{"formula": "one Re atom on free-standing monolayer h-BN with a four-atom hole (one N and its three neighbours) whose 6 rim atoms are replaced by O", "xc": "HSE06+rVV10 on r2SCAN+rVV10 geometries", "remark": "the same calculation in r2SCAN+rVV10 missed its lab check", "ΔE at the most stable site, relative to an adatom on the defect-free sheet [eV]": -0.07, "energy at the through-sheet saddle point with respect to an adatom on the defect-free sheet [eV]": 1.50}